Computed values

With N12, we obtain for the (110) facet of monoclinic Y8IrZn2 (space group #12) (slab thickness = 4.8 Å) (remark: doubtful: it includes the strain energy of another functional's geometry) a γ_surf of 1.1 J m-2.
With LDA, we obtain for the (110) facet of cubic AgSnSb (space group #216) (slab thickness = 4.8 Å) (remark: doubtful) a vacuum work function of 4.6 eV.
Calculations on the (10-10) facet of rhombohedral LaAgAl4Ge2 (space group #166) (slab thickness = 4.9 Å) with r²SCAN yield a vacuum work function of 4.5 eV.
Calculations on monoclinic Mo3FeAl2C2 (space group #8) with PBEsol+DMFT yield a largest long-lived d-shell local moment in the paramagnetic state of 0.244 Bohr magnetons, a max. d-shell μ_inst of 1.743 Bohr magnetons and an effective mass enhancement of 1.180.